First-principles data

Within LDA, Hf3Te2Se [R32] is found to have an elastic constant C44 of 125.6 GPa, a Poisson's ratio (Hill average) of 0.260, a longitudinal speed of sound in a polycrystal of 4.402 km/s, a transverse speed of sound in a polycrystal of 2.506 km/s and an elastic Debye temperature of 300.7 K.
Within PET-OMAD-S (machine-learned potential), Pt2AgGa [#123] is found to have an elastic constant C44 of 66.26 GPa, a Poisson's ratio (Hill average) of 0.354, a longitudinal speed of sound in a polycrystal of 4.039 km/s, a transverse speed of sound in a polycrystal of 1.919 km/s and an elastic Debye temperature of 260.1 K.
MgCu2GeTe4 [I-42m] was studied in PBEsol, where its elastic constant C44 equals 25.96 GPa, its Poisson's ratio (Hill average) equals 0.332, its longitudinal speed of sound in a polycrystal equals 3.764 km/s, its transverse speed of sound in a polycrystal equals 1.888 km/s and its elastic Debye temperature equals 208.0 K.
MgHfPtZn [#216] was studied in HSE06, where its elastic constant C44 equals 80.32 GPa, its Poisson's ratio (Hill average) equals 0.324, its longitudinal speed of sound in a polycrystal equals 4.190 km/s, its transverse speed of sound in a polycrystal equals 2.136 km/s and its elastic Debye temperature equals 277.2 K.